Simulation summary

Crystal & Case & Method & Remark & Segregation energy from its most stable site in bulk Mo (negative if bound) (most stable site) [eV] \\
\hline
Ag at the Σ3 (110) twist grain boundary in bcc Mo & 1.19 solute atoms per nm² & PBEsol & the same calculation in r2SCAN missed its lab check & -0.30 \\